polar orthorhombic (Pca21) HfO2 with Mg on 6.25% of the cation sites and compensating vacancies on 3.12% of the O sites ((111) film at -2% biaxial strain, one quasi-random Hf30Mg2O62 cell, single domain, axis 1 the long one and 3 along the polarization as counted from fluorite) was studied in r²SCAN (remark: not checked against measurements), where its stiffness matrix element C44 equals 84 GPa, its stiffness matrix element C55 equals 85 GPa and its stiffness matrix element C66 equals 111 GPa.
the polar Pca2₁ phase of HfO2 with 3.12 cat.% Mg and 6.25 cat.% Nb (stress-free, one quasi-random Hf29Nb2MgO64 cell, single domain, axis 1 the long one and 3 along the polarization as counted from fluorite) was studied in r²SCAN (remark: not checked against measurements), where its stiffness matrix element C44 equals 93 GPa, its stiffness matrix element C55 equals 88 GPa and its stiffness matrix element C66 equals 130 GPa.
Within LDA, the polar Pca2₁ phase of Hf0.5Zr0.5O2 with 9.38 cat.% Sc and 9.38 cat.% P (stress-free, one quasi-random Hf13Zr13Sc3P3O64 cell, single domain, axis 1 the long one and 3 along the polarization as counted from fluorite) (remark: not checked against measurements) is found to have a stiffness matrix element C44 of 71 GPa, a stiffness matrix element C55 of 56 GPa and a stiffness matrix element C66 of 85 GPa.
the polar Pca2₁ phase of Hf0.5Zr0.5O2 with 3.12 cat.% Ca and 6.25 cat.% Ta (stress-free, one quasi-random Zr15Hf14Ta2CaO64 cell, single domain, axis 1 the long one and 3 along the polarization as counted from fluorite) was studied in LDA (remark: not checked against measurements), where its stiffness matrix element C44 equals 90 GPa, its stiffness matrix element C55 equals 96 GPa and its stiffness matrix element C66 equals 135 GPa.
Within HSE, polar orthorhombic (Pca21) ZrO2 with Ge on 6.25% of the cation sites and Sn on 6.25% of the cation sites (stress-free, one quasi-random Zr28Ge2Sn2O64 cell, single domain, axis 1 the long one and 3 along the polarization as counted from fluorite) (remark: not checked against measurements; the polar phase is strongly distorted) is found to have a stiffness matrix element C44 of 76 GPa, a stiffness matrix element C55 of 8 GPa and a stiffness matrix element C66 of 81 GPa.
Within r²SCAN, La,Cl-codoped polar orthorhombic Hf0.5Zr0.5O2 (Pca2₁) with La on 6.25% of cation sites and Cl on 3.12% of anion sites (stress-free, one quasi-random Hf15Zr15La2O62Cl2 cell, single domain, axis 1 the long one and 3 along the polarization as counted from fluorite) (remark: not checked against measurements) is found to have a stiffness matrix element C44 of 76 GPa, a stiffness matrix element C55 of 80 GPa and a stiffness matrix element C66 of 114 GPa.
the polar Pca2₁ phase of Hf0.5Zr0.5O2 with 3.12 cat.% Y and 3.12 cat.% P (stress-free, one quasi-random Hf15Zr15YPO64 cell, single domain, axis 1 the long one and 3 along the polarization as counted from fluorite) was studied in HSE (remark: not checked against measurements), where its stiffness matrix element C44 equals 87 GPa, its stiffness matrix element C55 equals 71 GPa and its stiffness matrix element C66 equals 111 GPa.
Within LDA, polar orthorhombic (Pca21) HfO2 with C on 1.56% of the anion sites and compensating vacancies on 1.56% of the O sites (stress-free, Hf32CO62 cell, single domain, axis 1 the long one and 3 along the polarization as counted from fluorite) (remark: not checked against measurements) is found to have a stiffness matrix element C44 of 88 GPa, a stiffness matrix element C55 of 90 GPa and a stiffness matrix element C66 of 125 GPa.
polar orthorhombic (Pca21) HfO2 with Ho on 18.8% of the cation sites and compensating vacancies on 4.69% of the O sites (stress-free, one quasi-random Hf26Ho6O61 cell, single domain, axis 1 the long one and 3 along the polarization as counted from fluorite) was studied in GGA-PBEsol (remark: not checked against measurements; the polar phase is strongly distorted), where its stiffness matrix element C44 equals 70 GPa, its stiffness matrix element C55 equals 56 GPa and its stiffness matrix element C66 equals 79 GPa.
polar orthorhombic (Pca21) Hf0.5Zr0.5O2 with Zn on 6.25% of the cation sites and W on 6.25% of the cation sites (stress-free, one quasi-random Hf14Zr14Zn2W2O64 cell, single domain, axis 1 the long one and 3 along the polarization as counted from fluorite) was studied in GGA-PBEsol (remark: not checked against measurements), where its stiffness matrix element C44 equals 77 GPa, its stiffness matrix element C55 equals 77 GPa and its stiffness matrix element C66 equals 103 GPa.
Within GGA-PBEsol, Ho-doped polar orthorhombic HfO2 (Pca2₁) with Ho on 6.25% of cation sites and charge-compensating vacancies on 1.56% of O sites (stress-free, one quasi-random Hf30Ho2O63 cell, single domain, axis 1 the long one and 3 along the polarization as counted from fluorite) (remark: not checked against measurements) is found to have a stiffness matrix element C44 of 85 GPa, a stiffness matrix element C55 of 81 GPa and a stiffness matrix element C66 of 118 GPa.
Within LDA, the polar Pca2₁ phase of ZrO2 with 6.25 cat.% Ca and 6.25 cat.% Mo (stress-free, one quasi-random Zr28Ca2Mo2O64 cell, single domain, axis 1 the long one and 3 along the polarization as counted from fluorite) (remark: not checked against measurements) is found to have a stiffness matrix element C44 of 79 GPa, a stiffness matrix element C55 of 83 GPa and a stiffness matrix element C66 of 118 GPa.
Within HSE, Pca21-phase ZrO2 doped with 6.25% La and 6.25% Sc (cation-site basis) and containing 3.12% compensating O vacancies (O-site basis) (stress-free, one quasi-random Zr28La2Sc2O62 cell, single domain, axis 1 the long one and 3 along the polarization as counted from fluorite) (remark: not checked against measurements; a more distorted form of the stress-free polar phase is lower) is found to have a stiffness matrix element C44 of 75 GPa, a stiffness matrix element C55 of 58 GPa and a stiffness matrix element C66 of 92 GPa.
the polar Pca2₁ phase of ZrO2 with 6.25 cat.% Y and 3.12 cat.% W (stress-free, one quasi-random Zr29Y2WO64 cell, single domain, axis 1 the long one and 3 along the polarization as counted from fluorite) was studied in r²SCAN (remark: not checked against measurements), where its stiffness matrix element C44 equals 83 GPa, its stiffness matrix element C55 equals 77 GPa and its stiffness matrix element C66 equals 114 GPa.
Gd,F-codoped polar orthorhombic Hf0.5Zr0.5O2 (Pca2₁) with Gd on 12.5% of cation sites and F on 6.25% of anion sites (stress-free, one quasi-random Hf14Zr14Gd4O60F4 cell, single domain, axis 1 the long one and 3 along the polarization as counted from fluorite) was studied in HSE (remark: not checked against measurements), where its stiffness matrix element C44 equals 86 GPa, its stiffness matrix element C55 equals 76 GPa and its stiffness matrix element C66 equals 110 GPa.
Within LDA, polar orthorhombic (Pca21) Hf0.25Zr0.75O2 with La on 12.5% of the cation sites and compensating vacancies on 3.12% of the O sites (stress-free, one quasi-random Zr21Hf7La4O62 cell, single domain, axis 1 the long one and 3 along the polarization as counted from fluorite) (remark: not checked against measurements; the polar phase is strongly distorted) is found to have a stiffness matrix element C44 of 66 GPa, a stiffness matrix element C55 of 64 GPa and a stiffness matrix element C66 of 81 GPa.
Within LDA, Pca21-phase ZrO2 doped with 3.12% Y and 3.12% Gd (cation-site basis) and containing 1.56% compensating O vacancies (O-site basis) (stress-free, one quasi-random Zr30YGdO63 cell, single domain, axis 1 the long one and 3 along the polarization as counted from fluorite) (remark: not checked against measurements) is found to have a stiffness matrix element C44 of 81 GPa, a stiffness matrix element C55 of 80 GPa and a stiffness matrix element C66 of 114 GPa.
the polar Pca2₁ phase of HfO2 with 9.38 cat.% Sc and 9.38 cat.% V (stress-free, one quasi-random Hf26Sc3V3O64 cell, single domain, axis 1 the long one and 3 along the polarization as counted from fluorite) was studied in GGA-PBEsol (remark: not checked against measurements), where its stiffness matrix element C44 equals 74 GPa, its stiffness matrix element C55 equals 30 GPa and its stiffness matrix element C66 equals 82 GPa.
Within r²SCAN+rVV10, the polar Pca2₁ phase of HfO2 with 6.25 cat.% Ba and 12.5 cat.% Ta (stress-free, one quasi-random Hf26Ta4Ba2O64 cell, single domain, axis 1 the long one and 3 along the polarization as counted from fluorite) (remark: not checked against measurements) is found to have a stiffness matrix element C44 of 91 GPa, a stiffness matrix element C55 of 84 GPa and a stiffness matrix element C66 of 114 GPa.
polar orthorhombic (Pca21) HfO2 with Mg on 6.25% of the cation sites and W on 6.25% of the cation sites (stress-free, one quasi-random Hf28Mg2W2O64 cell, single domain, axis 1 the long one and 3 along the polarization as counted from fluorite) was studied in r²SCAN (remark: not checked against measurements), where its stiffness matrix element C44 equals 89 GPa, its stiffness matrix element C55 equals 80 GPa and its stiffness matrix element C66 equals 120 GPa.
Within LDA, the polar Pca2₁ phase of ZrO2 with 12.5 cat.% La and 6.25 cat.% Mo (stress-free, one quasi-random Zr26La4Mo2O64 cell, single domain, axis 1 the long one and 3 along the polarization as counted from fluorite) (remark: not checked against measurements) is found to have a stiffness matrix element C44 of 62 GPa, a stiffness matrix element C55 of 58 GPa and a stiffness matrix element C66 of 93 GPa.